DFT results

With MS-B86bl, we obtain for the (100) surface of PtAg2 (P2/m) (13.9 Å film) (remark: doubtful: it includes the strain energy of another functional's geometry) a surface energy γ of 1.0 J/m².